Computed values

orthorhombic NaMgN (No. 57)
functional: DFT-r2SCAN
E<sub>b</sub> (lowest exciton, electronic + ionic screening): 0.0088 eV
phonon-screened radius of the lowest exciton: 29.3 Å
phonon-screening-induced relative reduction in E<sub>b</sub> of the lowest exciton: 90 %
energy below which phonons contribute 90% of the ionic screening: 72 meV